First-principles data

formula  symmetry  system  theory  isotropic hyperfine parameter a for ¹¹B [MHz]  ¹¹B anisotropic hyperfine constant b (A∥ = a + 2b) [MHz]  C_Q(¹¹B) [MHz]  atomic spin population (Voronoi partitioning) [electrons]
h-BN  P63/mmc  B on N's site next to O on N's site, at the measured lattice, charge 0, spin 1/2, about C1 symmetry, nucleus: B with 2 N at 1.45 Å and 1 B at 1.58 Å, 1.58 Å from the atom with the most spin  DD-PBE0 on HSE06 geometries  -15.1  4.05  4.48  0.073